SrLaMgRuO6 (Pc), (001) surface | r²SCAN (remark: may be polar) | surface energy 1.43 J/m²
S2Sc4Si (Cmcm, orthorhombic), (023)-oriented surface | r²SCAN | surface energy 1.10 J/m²
ordered In1.5Ga0.5O3 (Ia-3, cubic), (111)-oriented surface | r²SCAN | surface energy 0.96 J/m²
Ga6La4O15 (Ima2, orthorhombic), (210)-oriented surface | r²SCAN | surface energy 1.25 J/m²